reactant complex of the gas-phase ligand exchange Ir(acac)(cod) + BCl3 → Ir(cod)Cl + BCl2OC(CH3)(CHC(CH3)(O)), singlet; acac: acetylacetonate, cod: 1,5-cyclooctadiene
functional: ωB97X-D3(BJ)
B–O distance (bond formed in the reaction): 3.21 Å
bond order (Mayer) of the B–O bond formed on going from reactants to products: 0.00